{"compound": "AlH3(N(CH3)3) on Mo(110) with 5.3 I nm⁻² preadsorbed", "system": "1.12 nm² cell", "method": "rev-vdW-DF2", "remark": "it may split as it lands", "shortest bond from adsorbate Al to surface Mo [Å]": 2.61, "shortest bond from adsorbate H to surface Mo [Å]": 1.83, "Al-N bond length within the adsorbate [Å]": 2.04, "C-N bond length within the adsorbate [Å]": 1.49, "longest Al-H bond length within the adsorbate [Å]": 1.78}